First-principles data

compound	space group	theory	magnetic moment per atom [μB per atom]
FePSe₄	C2/m	rev-vdW-DF2	0.15